First-principles data

## ScTi4In5 (#123)
optB88-vdW results
density of states within about 0.2 eV of the Fermi energy: 0.884 states/eV per atom
largest single-site spin moment (m_max): 0.000 μ_B

## TiCrP (#189), +0.8% biaxial strain in the (0001) plane
PBEsol results
density of states within about 0.2 eV of the Fermi energy: 0.532 states/eV per atom
energy difference ΔE with respect to the unstrained lattice: 2.032 meV atom⁻¹
half-trace of the in-plane stress tensor (compression negative): 3.370 GPa

## Ta2WB6 (R-3m), -1% uniaxial strain along [11-20]
PBEsol results
density of states within about 0.2 eV of the Fermi energy: 0.365 states/eV per atom
energy difference ΔE with respect to the unstrained lattice: 1.432 meV atom⁻¹
stress along the uniaxial loading direction (positive for tension): -5.103 GPa

## AgAl2Se4 (P-42m)
AM05 results
density of states within about 0.2 eV of the Fermi energy: 0.502 states/eV per atom

## ScTa5 (#65), at 1 GPa
optB88-vdW results
density of states within about 0.2 eV of the Fermi energy: 1.375 states/eV per atom
enthalpy with the Cm phase taken as zero: -92.13 meV atom⁻¹

## Ag2Cu2Zn (#166), on the lattice of Pt2Cu2Zn
HSE06 results
density of states within about 0.2 eV of the Fermi energy: 0.233 states/eV per atom

## V5Ru4Pt (P4/mmm), on the lattice of V5Ru4Co
r²SCAN results
density of states within about 0.2 eV of the Fermi energy: 0.999 states/eV per atom
spin polarization ratio near the Fermi energy: 59.40 %
largest single-site spin moment (m_max): 1.468 μ_B

## HfNiSi3 (P2/m)
AM05 results
density of states within about 0.2 eV of the Fermi energy: 0.185 states/eV per atom

## La2Ir4GeSi3 (#115)
N12 results
remark: doubtful
density of states within about 0.2 eV of the Fermi energy: 0.593 states/eV per atom

## Hf2Pt2Co2ZnGa (P-4m2)
r²SCAN results
density of states within about 0.2 eV of the Fermi energy: 0.231 states/eV per atom
spin polarization ratio near the Fermi energy: 95.07 %
largest single-site spin moment (m_max): 1.478 μ_B

## Zr2CoNiSi2 (C2/m)
OFR2 results
density of states within about 0.2 eV of the Fermi energy: 0.586 states/eV per atom

## Pd3Ge (#194)
r²SCAN+rVV10 results
density of states within about 0.2 eV of the Fermi energy: 0.316 states/eV per atom

## Sr6Pt2Au (#162), +2.4% biaxial strain in the (0001) plane
HSE06 results
density of states within about 0.2 eV of the Fermi energy: 0.434 states/eV per atom

## MoRh5 (#65)
optB86b-vdW results
density of states within about 0.2 eV of the Fermi energy: 0.828 states/eV per atom

## Zr3Ga3Al2 (#47), -0.75% biaxial strain in the (100) plane
PBEsol results
density of states within about 0.2 eV of the Fermi energy: 0.501 states/eV per atom
energy difference ΔE with respect to the unstrained lattice: 1.167 meV atom⁻¹
half-trace of the in-plane stress tensor (compression negative): -1.382 GPa

## Y4Ir3Au (#123), +2% uniaxial strain along [100]
r²SCAN results
remark: doubtful
density of states within about 0.2 eV of the Fermi energy: 0.439 states/eV per atom

## TaTi2 (#227)
WC results
density of states within about 0.2 eV of the Fermi energy: 1.830 states/eV per atom
spin polarization ratio near the Fermi energy: 8.47 %
largest single-site spin moment (m_max): 0.514 μ_B

## NiS2 (nickel disulfide) (#186), -2.4% uniaxial strain along [11-20]
LDA results
density of states within about 0.2 eV of the Fermi energy: 0.377 states/eV per atom

## Cu6Sn (#166)
WC results
density of states within about 0.2 eV of the Fermi energy: 0.294 states/eV per atom

## Ta2VWN4 (P3m1)
PBEsol results
density of states within about 0.2 eV of the Fermi energy: 0.251 states/eV per atom

## GeSbTe3 (#160)
SCAN results
density of states within about 0.2 eV of the Fermi energy: 0.482 states/eV per atom

## GeSiC (I-4m2)
LDA results
density of states within about 0.2 eV of the Fermi energy: 0.150 states/eV per atom

## Zr3PO (#148)
MS0 results
density of states within about 0.2 eV of the Fermi energy: 0.361 states/eV per atom

## OsRuRh8 (#10)
r²SCAN results
density of states within about 0.2 eV of the Fermi energy: 1.136 states/eV per atom

## Sr2RhPtSi2 (#115)
r²SCAN results
density of states within about 0.2 eV of the Fermi energy: 0.366 states/eV per atom

## W2Mo (#63)
HSE06 results
density of states within about 0.2 eV of the Fermi energy: 0.370 states/eV per atom

## CaRuFeP2 (I-4m2)
LDA results
density of states within about 0.2 eV of the Fermi energy: 0.374 states/eV per atom

## La4Sn2O (#139)
r²SCAN results
remark: doubtful: the average over energy may be far from the value at the Fermi level itself, and can even change the other way
density of states within about 0.2 eV of the Fermi energy: 1.154 states/eV per atom

## Ta2MoSe4Te2 (#187)
r²SCAN results
density of states within about 0.2 eV of the Fermi energy: 0.648 states/eV per atom

## NbCr3C4 (Pm-3m), -3% biaxial strain in the (001) plane, other dimensions held
r²SCAN results
density of states within about 0.2 eV of the Fermi energy: 0.545 states/eV per atom
spin polarization ratio near the Fermi energy: 72.89 %
largest single-site spin moment (m_max): 2.023 μ_B

## LiS (lithium disulfide) (#225)
r²SCAN+D3(BJ) results
density of states within about 0.2 eV of the Fermi energy: 0.893 states/eV per atom
average Fermi velocity: 4.474 10⁵ m/s
total energy with respect to the P63/mmc structure: 472.1 meV atom⁻¹

## Nb4W2Mo3 (#164), +1% biaxial strain in the (0001) plane, other dimensions held
r²SCAN results
remark: doubtful
density of states within about 0.2 eV of the Fermi energy: 0.570 states/eV per atom